Calculated properties

rhombohedral CaFe2Sb2(PO4)6 (R-3, no. 148) was studied in r2SCAN+U, where its EFG tensor eigenvalue Vzz for Ca equals -5.26 ×10²¹ V/m², its ηQ(Ca) equals 0.00, its abs(CQ) for Ca equals 5.19 MHz, its Ca NQR frequency ν_NQR (highest line) equals 1.11 MHz, its EFG tensor eigenvalue Vzz for Fe equals -0.75 ×10²¹ V/m² and its ηQ(Fe) equals 0.00. Within r²SCAN, tetragonal CaGe2As2 (P42mc, no. 105) is found to have an EFG tensor eigenvalue Vzz for As of -17.6 ×10²¹ V/m², a ηQ(As) of 0.40, an abs(CQ) for As of 133 MHz and an As NQR frequency ν_NQR (highest line) of 68.0 MHz.